{"formula": "corundum (Al2O3)", "case": "complex of Ga incorporated on the Al sublattice and a missing Al atom, charge -1, spin 1, about C1 symmetry", "xc": "PBEsol on HSE06 geometries", "combined contribution of all aluminum atoms to the net spin magnetisation [electrons]": -0.02, "combined contribution of all gallium atoms to the net spin magnetisation [electrons]": 0.00, "combined contribution of all oxygen atoms to the net spin magnetisation [electrons]": 2.01}
{"formula": "wurtzite AlN", "sg": "P63mc", "case": "Li on Al's site next to Ti on Al's site, charge +1, spin 1, about C1 symmetry", "xc": "r2SCAN on HSE06 geometries", "remark": "the ground state is unsure", "combined contribution of all aluminum atoms to the net spin magnetisation [electrons]": -0.01, "combined contribution of all lithium atoms to the net spin magnetisation [electrons]": 0.07, "combined contribution of all nitrogen atoms to the net spin magnetisation [electrons]": 1.94, "combined contribution of all titanium atoms to the net spin magnetisation [electrons]": 0.00}